Within r2SCAN+D3(BJ)-ATM, Rb5AgSOTe in P4mm is found to have an electron effective mass m* of 0.43 mₑ. Within DFT (r2SCAN), ordered Cs0.5Rb0.5AgTe in P-3m1 is found to have an electron effective mass m* of 0.11 mₑ. Within DFT-PBEsol, In2GaBSbP3 in Pmm2 (remark: doubtful: the gap is so narrow that the bands may be inverted) is found to have an electron effective mass m* of 0.08 mₑ. LiScNiSi in F-43m was studied in mBJ, where its electron effective mass m* equals 0.87 mₑ. CsGeO6I in P312 was studied in PBEsol+D3(BJ), where its electron effective mass m* equals 0.61 mₑ. NaLiZnSe2 in P3m1 was studied in WC, where its electron effective mass m* equals 0.13 mₑ. CaO3 in Aea2 was studied in DFT-PBEsol, where its electron effective mass m* equals 1.45 mₑ. Li3BiS4 in I-42m was studied in r2SCAN+SOC, where its electron effective mass m* equals 0.78 mₑ.